Simulation summary

3C-silicon carbide, +4.5% biaxial strain in (001), no Poisson relaxation | PBEsol | elastic strain energy: 62.72 meV per atom | mean biaxial stress (tension positive): 19.80 GPa
Ba2Sb2O5 (P21/c), -1% biaxial strain in the (001) plane | r²SCAN | elastic strain energy: 2.018 meV per atom | mean biaxial stress (tension positive): -1.614 GPa